First-principles data

| Crystal | Symmetry | Functional | Bulk modulus [GPa] |
|---|---|---|---|
| Cu2MgSiTe4 | I-42m | r2SCAN+rVV10 | 55 |